Computed values

NaCl-type CuI was studied in LDA (VWN) (remark: doubtful: it includes the strain energy of another functional's geometry), where its energy difference ΔE with respect to the P$\bar{3}$m1 phase equals 214.9 meV/atom.

Within r²SCAN+D4, rock-salt BiSe (remark: doubtful: it includes the strain energy of another functional's geometry) is found to have an energy difference ΔE with respect to the P$\bar{3}$m1 phase of 205.7 meV/atom.